First-principles data

Q: What does r2SCAN give for the (100) surface of MgIrGe (P4/nmm) (12.2 Å film)?
A: The surface formation energy is 1.35 J/m2.

Q: What does PBEsol give for the (110) surface of half-Heusler NiTiGe (thickness t = 5.9 Å)?
A: The surface formation energy is 2.44 J/m2.